DFT results

1. Ir(111) surface with a 1/4 ML (2×2) oxygen overlayer in fcc hollow sites, Br atom (bonded to Si) of intact adsorbed SiBr4, surface coverage 0.98 nm⁻²: RPBE ΔSCF on r2SCAN+rVV10 geometries (remark: its lab check passed, but had no case like this; at best metastable, as a reacted form is lower) core-level Br 3d5/2 binding energy (from the Fermi level, calibrated to one measured line) 69.01 eV
2. surface-hydroxylated m-HfO2(-111) (2.3 OH_t and 2.3 OH_br per nm²), Br atom (bonded to Si) of intact adsorbed SiBr4, surface coverage 0.76 nm⁻²: PBEsol ΔSCF on r2SCAN+rVV10 geometries (remark: its lab check passed, but had no case like this; partly dissociated, with a bond stretched by over 18%; at best metastable, as a reacted form is lower) core-level Br 3d5/2 binding energy (from the vacuum level of the adsorbate-free surface, calibrated to one measured line) 73.86 eV